Calculated properties

Compound, Space group, Case, Theory, Remark, Total energy minus that of the Cmm2 configuration in which 58% of pairs are unlike [meV/atom]
Sn4Zn4Te3Se5, Cmm2, Cmm2 order with 25% unlike pairs, rev-vdW-DF2, doubtful: a label or description may not fit the structure that was computed, 4.731